DFT results

RPBE run on Ag5Cl2PS4 in Amm2 (remark: doubtful) finished: hole effective mass mh* harmonically averaged over directions = 1.387 m₀
DFT (r2SCAN) run on rock-salt strontium selenide in Fm-3m, at 2 gigapascals finished: melting temperature Tm = 2868 K; vs observed: SrSe (Fm-3m) at ambient pressure: melting point 1873 K (phase diagram)
DFT (r2SCAN) run on ZrSi3C2Ge2 in P3m1 finished: DOS near EF (about ±0.2 eV) = 0.306 states/eV per atom
DFT (LDA) run on CuO2Sn in P4mm, +1.5% strain applied along the [100] axis finished: volume = 14.6 Å³/atom